First-principles data

Crystal; Space group; System; Method; Remark; Result
atomic I adsorbed on Ni-terminated δ-Ni2Si(100) (axes b < a < c) precovered with 6.7 I per nm²; -; 1.05 nm² cell; rev-vdW-DF2; -; "d(I_ads–Ni_surf), shortest 2.52 Å; d(I_ads–Si_surf), shortest 2.78 Å"
OH-terminated amorphous Al2O3 (7.2 OH nm⁻²); -; "MoO2Cl2 adsorbed on a full inhibitor layer of HCOOH (bound by HCOOH + OH* → CHO2* + H2O; 4.5 per nm²), less one molecule per cell,, A = 1.11 nm², P = 10 Pa"; transition-state theory on optB88-vdW//r²SCAN+rVV10; "not checked against measurements; one patch of a glass that a learned potential made; the slab has a lower form; with estimated vibrations"; log₁₀ of the equilibrium fractional surface coverage of the undissociated molecule at 400 °C, reactions excluded -7.2
BO/Rh(211); -; -; rev-vdW-DF2; -; "d(B_ads–Rh_surf), shortest 2.13 Å; d(O_ads–Rh_surf), shortest 2.21 Å; length of the B–O bond in the adsorbed state 1.33 Å"
cyclo[C(CH2CH3)CH2CHCHCHCH] adsorbed on Mo(110); -; -; r²SCAN+rVV10//rev-vdW-DF2; the same calculation in rev-vdW-DF2 missed its lab check; formation energy with CH4(g) and H2(g) as reference states 5.81 eV
a-InGaO (In:Ga = 1:5); -; "O atom (bonded to 1 In and 2 Ga; 3.42 Å from the defect) at interstitial H (charge -1; as a hydroxyl; nearest metals Ga at 2.6 Å, Ga at 2.6 Å, In at 2.8 Å, Ga at 3.1 Å and Ga at 3.1 Å)"; DFT (r2SCAN); "not checked against measurements; a learned potential made the glass; metals trap two of the electrons, and in HSE06 such forms are almost never as stable as charge +1; without the cell's charged background, about 0.2 eV higher per unit of positive charge; with the core hole its sign may differ"; "O 1s binding energy shift without final-state effects, relative to the O average in the defect-free film 0.07 eV; initial-state O 1s core-level binding energy shift relative to the same atom in the defect-free structure -0.12 eV"
hydroxylated anatase-phase TiO2(001) at a terminal OH density of 4.7 nm⁻²; -; etch step *Ti + *OH + HF(g) + H2O(g) → *Ti-F + H2O(g) + H2O(g) (HF turning OH into H2O, with H2O as the proton's relay), surface area of 1.28 nm² per cell; transition-state theory on ωB97M-V//r²SCAN+rVV10; "not checked against measurements; the products lie above the transition state"; "log10 of the rate coefficient in s⁻¹ for crossing the activation barrier from the adsorbed state, 25 °C 3.2; log10 of the rate coefficient in s⁻¹ for crossing the activation barrier from the adsorbed state, 250 °C 7.1; log10 of the rate coefficient in s⁻¹ for crossing the activation barrier from the adsorbed state, 600 °C 9.2"
β-Si3N4; -; oxygen at the nitrogen position, 1 × 10²⁰ cm⁻³ defects of charge -1 at the N(2c) site on the C_3 axis, excluding scattering by free carriers; PBEsol (partly with r²SCAN force constants) + T-matrix and Boltzmann transport; "the same calculation in r2SCAN missed its lab check on dopants that give free carriers; the defect's scattering is probably a little low; this method makes the pure crystal's conductivity far too high"; "avg. phonon-defect scattering rate (ΔIFC only, f = 2 THz) 0.63 ns⁻¹; avg. phonon-defect scattering rate (ΔIFC only, f = 3 THz) 6.7 ns⁻¹; avg. phonon-defect scattering rate (ΔIFC only, f = 4 THz) 8.9 ns⁻¹; avg. phonon-defect scattering rate (ΔIFC only, f = 6 THz) 140 ns⁻¹; avg. phonon-defect scattering rate (ΔIFC only, f = 8 THz) 130 ns⁻¹; avg. phonon-defect scattering rate (ΔIFC only, f = 12 THz) 130 ns⁻¹"
YRu2Si2; I4/mmm; (111) top surface, current along [1-10], single crystal with fully diffuse surfaces; r²SCAN + a Boltzmann size-effect model; "not checked against measurements; its bulk resistivity comes from a calculation that missed its lab check"; "thin-film resistivity at 295 K and 5 nm thickness 27.3 uOhm cm; thin-film resistivity at 295 K and 10 nm thickness 23.1 uOhm cm; thin-film resistivity at 295 K and 20 nm thickness 20.8 uOhm cm"
HfO2:(In,Ta) in the polar Pca2₁ phase, on 3.12% and 3.12% of cation sites respectively; -; fully relaxed (zero stress), one Hf30InTaO64 SQS realization, single ferroelectric domain, Voigt axes 1 ∥ long lattice vector and 3 ∥ P counted from fluorite; DFT (LDA); not checked against measurements; "piezoelectric coefficient d33 -2.5 pm/V; piezoelectric coefficient d31 -1.8 pm/V; piezoelectric coefficient d32 -1.7 pm/V; piezoelectric coefficient d15 -1.7 pm/V; piezoelectric coefficient d24 7.4 pm/V; substrate-clamped piezoelectric response d33,f along c -3.68 pm/V"
Si; -; gold–hydrogen complex (Au_{Si}–H_{i}), net charge 0, S = 1 spin state, roughly Cs-symmetric; r²SCAN on HSE06 geometries; the ground state is unsure; "integrated spin density summed over all Au sites 0.29 electrons; integrated spin density summed over all H sites 0.05 electrons; integrated spin density summed over all Si sites 1.67 electrons"
a stack of α-In2Se3 (fourfold side down), α-In2Se3 (fourfold side down) and α-In2Se3 (fourfold side up) (bottom to top) in AbBcA CaAbC BaCcB stacking; -; sites lettered from the bottom, anions in capitals; rev-vdW-DF2; "not checked against measurements; rough, as the gap is nearly or fully closed"; "energy of the valence band top measured from the vacuum level above -5.238 eV; E_CBM − E_vac (top side) -5.312 eV"
the reaction IrO(MeCp)* → IrO* + (MeCp)* on Ir(111); -; -; r²SCAN+rVV10//rev-vdW-DF2; "the same calculation in rev-vdW-DF2 missed its lab check; the path may rise further; only an estimate, as no saddle converged"; transition-state energy relative to the adsorbed reactant 1.09 eV
a free-standing (110) film of 8 cation layers cut from polar orthorhombic (Pca21) ZrO2; -; polar axis c, with 3 × (O replaced by NH) on each face per 37 Å² cell; r²SCAN+rVV10; "the same calculation in HSE06 missed its lab check; sensitive to the arrangement of H; the k-mesh can miss a band edge"; "IP (bulk VBM, higher-vacuum-level side) 6.05 eV; IE from the bulk valence band edge (lower-E_vac face) 5.60 eV"
gaseous MeCpH; -; name: 1-methylcyclopentadiene; ωB97M-V//ωB97X-D3(BJ); -; "C 2p character of the orbital vacated on vertical ionization 95 %; root-mean-square radius of the orbital emptied on vertical ionisation 1.8 Å"
a shorted capacitor of tetragonal (P4mm) BaTiO3 (001) between O-ended RuO2(110) electrodes; -; 11 cation planes thick, ending in BaO, rutile RuO2 strained to fit the film, single domain; PBEsol with a finer k-mesh on r²SCAN+rVV10 geometries; "the same calculation in r2SCAN+rVV10 missed its lab check; an interface reacted; sensitive to spin; includes any change in the interface's bonding"; electron barrier change ΔΦ_n upon polarization switching (away from the electrode minus toward it) 0.07 eV
reaction Si(CH3)(OC(CH3)(CHC(CH3)(O)))* → acac* + SiCH3* on Ni(111); -; acac: acetylacetonate; RPBE//rev-vdW-DF2; not checked against measurements; ΔE_rxn (species adsorbed separately) 0.24 eV
(3NH2 + NH3)/AlN(0001) with one adsorbate on each top-layer Al; -; "surface N atom (bonded to 2 H and Al, and to Al of the adsorbate; accepting an H bond from N, donating 2 H bonds to N; 0.1 Å above the adsorbate-free surface's top heavy atom) beside intact adsorbed AlMe2Cl, at a coverage of 1.00/nm²"; PBEsol ΔSCF on r²SCAN+rVV10 geometries; "its lab check passed, but had no case like this; the slab has an unscreened polarization field; the slab's own field lowers the top's lines by roughly 0.55 eV against the substrate's"; "N 1s binding energy (referenced to the vacuum level of the adsorbate-free surface, calibrated to one measured line) 402.04 eV; XPS chemical shift of N 1s from the substrate component 1.20 eV"
hydroxylated monoclinic HfO2(-111), with 2.3 terminal OH and 2.3 bridging OH per nm²; -; "Hf atom (in C4H13HfN2; bonded to H and 2 N, and to 2 O of the surface) of the adsorbed product of the step O-Hf(NMe2)3* → O-HfH(NMe2)2* + MeN=CH2 (earlier: Hf(NMe2)4 binds at O-H and loses NMe2 as HNMe2), coverage 0.76 per nm²"; r²SCAN on r²SCAN+rVV10 geometries; the product may have lower forms; "Bader effective charge of hafnium in the ground state 2.36 e; Bader charge on Hf in the core-hole state, including the charge of the hole 2.38 e; number of electrons gained by the adsorbate on core-hole formation from Bader analysis, which overestimates the charge transfer 0.41"
second intermediate in the aqueous cleavage of the Si-N bond of Si(NH2)2F-NHSiH3 (a cluster model of silicon nitride) by water (helped by NH4⁺); -; "3 further explicit waters, etchant at 1 mol/L, associative path; at this point: adduct"; ωB97M-V/SMD//B3LYP-D4; -; "Wiberg bond index of the Si–N bond to the leaving group 0.79; q_IAO(central Si) 1.81 e; leaving N atom charge (IAO) -1.18 e; Si-O WBO (newly formed bond) 0.42"
interstitial H near the SiO2/Si(110) interface; -; depth 3.4 Å in Si (interface 2), bonded to 2 Si in charge state +1 and to 1 Si in charge state -1; DFT (r2SCAN); "one site in one model; its depth differs with its charge; the same calculation in HSE06 missed its lab check"; (+1/-1) charge transition level above the Si VBM 0.66 eV
the gas-phase reaction PtF2 → PtF + F; -; -; CCSD(T)//PBE0-D3(BJ); "not checked against measurements; spin-orbit coupling is treated only roughly"; 298 K enthalpy of reaction 432.8 kJ/mol
AlN constrained to the flat-layered hexagonal structure with Y (16.7% of total cations) progressively filling consecutive cation layers stacked along [0001]; -; no external stress, supercell composition Al40Y8N48; r²SCAN+rVV10; -; "V/N_cation 22.06 Å³; axial ratio 1.242"
polar orthorhombic (Pca21) Hf0.5Zr0.5O2 with La on 3.12% of the cation sites, Sc on 3.12% of the cation sites and compensating vacancies on 1.56% of the O sites; -; stress-free, one quasi-random Hf15Zr15LaScO63 cell; DFT-PBEsol; not checked against measurements; ⟨ε_∞⟩ 5.30
the reaction SiF3I* → SiF3* + I* on Ru/Si-terminated CsCl-type RuSi(110); -; -; rev-vdW-DF2; this method missed its lab check; "transition-state energy relative to the adsorbed reactant 0.27 eV; E_TS relative to the gas-phase reactant -0.25 eV"
gaseous Rh(EtCp)(CO); -; name: carbonyl(ethylcyclopentadienyl)rhodium; ωB97M-V//ωB97X-D3(BJ); a ground state's spin is unsure; singlet–triplet electronic energy gap (E_T − E_S) 0.13 eV
the gas-phase ligand exchange Rh(C2H4)2Cp + AlH3 → RhH(C2H4)2 + AlH2Cp; -; -; r²SCAN-D4//ωB97X-D3(BJ); not checked against measurements; H(products) − H(reactants) at 298 K 75.4 kJ/mol
gaseous Mo(NH2)2Cl4; -; -; ωB97X-D3(BJ); -; μ 0.02 D
overlayer of P atoms on hexagonal MoSi2(10-11) (Si termination); -; in-plane cell area 1.07 nm²; RPBE//rev-vdW-DF2; "not checked against measurements; at best metastable in rev-vdW-DF2"; ΔE_f per adsorbate at 16.9 nm^-2 vs. PH3(g) and H2(g), mean 0.11 eV
gas-phase abstraction reaction of AlH(CH3)2 with NH2 to give Al(CH3)2 and NH3; -; -; ωB97X-D3(BJ); -; "activation entropy at 298 K and 1 bar relative to the separated reactants on the doublet surface -154.8 J/(mol K); zero-point vibrational energy contribution to the enthalpy of activation from separated reactants along the doublet path 14.5 kJ/mol"
bare Ru(0001); -; "reaction Ti(NMe2)4 → Ti(NMe2)3* + NMe2* (Ti(NMe2)4 = tetrakis(dimethylamido)titanium) at a full inhibitor layer of aniline (bound by aniline → C6H6N* + ½ H2; 1.9 per nm²), 1.57 nm² cell, gas at 10 Pa"; transition-state theory on optB88-vdW//r²SCAN+rVV10; "not checked against measurements; from a constrained structure, not a true saddle; with estimated vibrations"; log10 of the surface reaction rate constant relative to the adsorbed state, k in s⁻¹, T = 250 °C -6.0
H loss from SiH2N(C(CH3)(NCH3))(CH3)* to give SiHN(C(CH3)(NCH3))(CH3)* + H* on the Ni/Si-terminated (111) facet of NiSi; -; -; harmonic transition-state theory on RPBE//rev-vdW-DF2; "the surface itself rearranges; the barrier may be too low, as DFT didn't follow the whole path"; log10 of the reverse rate constant in s⁻¹ at 300 °C, per site at unit coverages 7.0
MgO; Fm-3m; S on O's site, neutral; r²SCAN + T-matrix and Boltzmann transport; this method missed its lab check; "lattice thermal conductivity at 300 K for a defect concentration of 1 × 10¹⁷ cm⁻³ 53.8 W/(m·K); lattice thermal conductivity (LTC) with 1 × 10^18 defects/cm^3 at T = 300 K 53.6 W/(m·K); κ_ph (T = 300 K, n_def = 1 × 10¹⁹ cm⁻³) 51.9 W/(m·K); phononic thermal conductivity at 300 K with 1 × 10²⁰ defects per cubic centimeter 42.3 W/(m·K); phonon heat conductivity for 1 × 10²¹ defects per cubic centimeter at 300 K 24.3 W/(m·K)"